Calculated properties

compound; system; theory; remark; base-10 logarithm of the forward reaction rate constant (s⁻¹) from the adsorbed complex at 100 °C; base-10 logarithm of the forward reaction rate constant (s⁻¹) from the adsorbed complex at 200 °C; base-10 logarithm of the forward reaction rate constant (s⁻¹) from the adsorbed complex at 300 °C; base-10 logarithm of the forward reaction rate constant (s⁻¹) from the adsorbed complex at 400 °C
low-cristobalite SiO₂(101) carrying 4.9 single (Q³) SiOH groups per 100 Å²; "reaction Y-O-H* + ZrCl4 → Y-O-ZrCl3* + HCl (next cycle's ligand exchange; following O-H* + YCp3 → O-Y(C5H5)2* + CpH and then O-Y(C5H5)2* + H2O → O-Y(C5H5)(OH)* + CpH and then O-Y(C5H5)(OH)* + H2O → O-Y(OH)2* + CpH; the grafted Y is bonded to three O and one OH of the surface), simulation cell of area 1.63 nm²"; transition-state theory on HSE06-D3(BJ)//r2SCAN+rVV10 with a ωB97M-V cluster correction; "r2SCAN+rVV10 missed its lab check on barriers; a surface group had already gained or lost an atom, unlike in the equation; the products lie above the transition state; the starting fragment isn't quite the equation's"; -5.1; -1.4; 1.0; 2.7